Calculated properties

With DFT (PBE), we obtain for quartz (SiO$_2$) (P3$_2$21, #154) a formation energy from the elements of -2.78 eV/atom. As measured, it has a formation enthalpy of -910.4 kJ/mol, or -3.145 eV/atom (α-quartz, single crystal, 298 K). Calculations on a 2D sheet of trigonal WSSe (P-3m1, #164) (1 layer) with PBE+D3(BJ) yield a formation energy from the elements of -0.64 eV/atom. With SevenNet-l3i5 (machine-learned potential), we obtain for TiC2O6 (C222) a formation energy from the elements of -1.52 eV/atom. Calculations on a sheet of Bi5SbTe9 (Cm) (1 layer) with SevenNet-l3i5+D3(BJ) (machine-learned potential) yield a formation energy from the elements of -0.14 eV/atom. Calculations on a 2D sheet of monoclinic In$_6$Te$_3$Se$_2$S (Cm, #8) (1 layer) with PET-OMat-S+D3(BJ) (machine-learned potential) yield a formation energy from the elements of -0.31 eV/atom. Calculations on rhombohedral GeSb$_2$Se$_4$ (R3m, #160) with DFT (LDA) yield a formation energy from the elements of -0.27 eV/atom. With DFT (LDA), we obtain for CeTe3 (Cmcm) (remark: doubtful: it includes the strain energy of another functional's geometry) a formation energy from the elements of -0.94 eV/atom. Calculations on hexagonal Mg$_{10}$CdPb (P-62m, #189) with DFT (PBEsol) yield a formation energy from the elements of -0.04 eV/atom. With SevenNet-l3i5 (machine-learned potential), we obtain for monoclinic NaBiZr$_2$O$_6$ (C2/m, #12) a formation energy from the elements of -2.46 eV/atom. Calculations on tetragonal Pb$_2$ZrTiO$_6$ (I4/m, #87) with MACE-MPA-0 (machine-learned potential) yield a formation energy from the elements of -2.50 eV/atom. Calculations on LuOs2Si2 (I4/mmm) with DFT (PBE) (remark: doubtful: it includes the strain energy of another functional's geometry) yield a formation energy from the elements of -0.66 eV/atom. Calculations on monoclinic TaNbWVO$_8$ (Pm, #6) with DFT (PBEsol) (remark: doubtful: it includes the strain energy of another functional's geometry) yield a formation energy from the elements of -2.38 eV/atom. With vdW-DF-cx, we obtain for orthorhombic Pb$_2$Si$_2$GeC$_3$ (Fmm2, #42) (remark: doubtful: it includes the strain energy of another functional's geometry) a formation energy from the elements of 0.79 eV/atom. Calculations on MoO3-II (P21/m) with DFT (LDA) yield a formation energy from the elements of -2.26 eV/atom. In the lab, MoO3 (molybdite, Pnma) shows a formation enthalpy of -745.2 kJ/mol (298 K). Calculations on delta′-NbN with WC (remark: doubtful: it includes the strain energy of another functional's geometry) yield a formation energy from the elements of -1.39 eV/atom. In experiments on NbN (phase not stated), the formation enthalpy is -237.7 kJ/mol (298 K). With r2SCAN+SOC, we obtain for TiTa3C3 (R3m) (remark: doubtful: it includes the strain energy of another functional's geometry) a formation energy from the elements of -0.77 eV/atom. Calculations on triclinic H$_5$As$_3$O$_{10}$ (P-1, #2) with MACE-MPA-0+D3(BJ) (machine-learned potential) yield a formation energy from the elements of -1.28 eV/atom. As measured, (As2O5)3(H2O)5 (phase not stated) has a formation enthalpy of -4248.4 kJ/mol (298 K). With optB88-vdW, we obtain for monoclinic TiSnS$_2$Se$_2$ (C2/m, #12) (remark: doubtful: it includes the strain energy of another functional's geometry) a formation energy from the elements of -0.85 eV/atom. With optB88-vdW, we obtain for MnPS3 (C2/m) (remark: not the ground state; doubtful: it includes the strain energy of another functional's geometry) a formation energy from the elements of -0.53 eV/atom. Calculations on rhombohedral La$_4$Hf$_2$ZrO$_{12}$ (R-3, #148) with DFT (PBEsol) yield a formation energy from the elements of -3.59 eV/atom. Calculations on monoclinic Be$_{24}$HfMn (C2/m, #12) with DFT (PBE) yield a formation energy from the elements of -0.09 eV/atom. Calculations on Sr4Hf3ZrO12 (P4/m) with DFT (PBE) (remark: doubtful: it includes the strain energy of another functional's geometry) yield a formation energy from the elements of -3.40 eV/atom. With DFT (PBE), we obtain for Be3La2AsP3 (P-6m2) a formation energy from the elements of -0.66 eV/atom. Calculations on TiSi2-type TiGe$_2$ with DFT (PBEsol) yield a formation energy from the elements of -0.53 eV/atom.